First-principles data

Task: estimate the OFR2 result for ZrIrCuGa [F-43m].
Answer: DOS within ~0.4 eV of E_F 0.607 states/eV per atom

Q: What does WC give for rhombohedral FGeSr [R3̄m]?
A: The calculated direct gap E_g,dir is 0.431 eV.

Q: What does DFT (r2SCAN) give for CsCdAs [P4/nmm]?
A: The elastic modulus C44 is 10.31 GPa, the Hill-averaged Poisson ratio is 0.235, the polycrystalline P-wave velocity is 2.689 km s⁻¹, the isotropic aggregate V_S is 1.583 km s⁻¹ and the Debye temperature Θ_D from the average sound velocity is 164.6 K.

Task: estimate the DFT (PBEsol) result for orthorhombic FeRu₂Sc₃Si₃ [Amm2].
Answer: mass per unit volume 5.965 g/cm³, average nearest-neighbour interatomic distance 2.498 Å, unit-cell parameter a 3.358 Å, unit-cell edge length b 11.79 Å, unit-cell edge length c 6.708 Å and average distance from Ru to its 4 nearest neighbors 2.511 Å

Q: What does hybrid DFT (HSE06) give for the (10-10) surface of V3Mo3Sb2 [R32] (10.1 Å film)?
A: The DOS within ~0.2 eV of E_F is 0.524 states/eV per atom.

Q: What does LAK give for HfZr2TiSi4O16 [P-4m2] (remark: doubtful: it includes the strain energy of another functional's geometry)?
A: The formation energy is -3.39 eV/atom.

Q: What does DFT (r2SCAN) give for Li substituting for Au (site 2 of 3) in La2Au4AgGa3 [C222] (1 in 12)?
A: The DOS within ~0.4 eV of E_F is 0.550 states/eV per atom.

Q: What does DFT (PBEsol) give for KReCl4F2 [I4/mmm] (remark: doubtful: the cell and its end members may not have kept one structure)?
A: The excess enthalpy over a mechanical mixture of Fm3̄m KReF₆ and Fm3̄m KReCl₆ is -11.83 meV per atom.

Task: estimate the DFT (r2SCAN) result for a neutral Hf vacancy in HfFe5 [F-43m] (24-atom cell).
Answer: DOS within ~0.4 eV of E_F 0.627 states/eV per atom, degree of spin polarisation around E_F -46.72 %, total spin moment m_s of the cell 49.1 μ_B and maximum atom-resolved spin moment 3.072 μ_B

Task: estimate the DFT (r2SCAN) result for Ni substituting for Cu (NiCu) in orthorhombic CuRhTi₆ [Fmmm] (1 in 4).
Answer: DOS within ~0.4 eV of E_F 1.000 states/eV per atom

Q: What does HSE06+D3 give for a sheet of GeAsSe [C2/m] (5 layers)?
A: The electron affinity χ is 4.05 eV.

Task: estimate the DFT (r2SCAN) result for Mg3La2Pd2 [C2/m].
Answer: formation energy -0.57 eV/atom

Task: estimate the DFT (r2SCAN) result for a sheet of CrPO5 [P4/n] (2 layers).
Answer: ionization potential 7.71 eV

Task: estimate the DFT (PBEsol) result for tetragonal Co₃Fe₄ [I4/mmm].
Answer: min. optical phonon freq. at Γ (imag. as negative) 131.3 cm-1

Q: What does r²SCAN+D3(BJ)+SOC give for In substituting for Ga (InGa) in tetragonal GaPPd₅ [P4/mmm] (1 in 4)?
A: The DOS within ~0.4 eV of E_F is 0.183 states/eV per atom.

Task: estimate the DFT (PBEsol) result for the (101̄0) surface plane of hexagonal CrIr₅ [P6̄2m] (16.2 Å film).
Answer: DOS within ~0.2 eV of E_F 1.113 states/eV per atom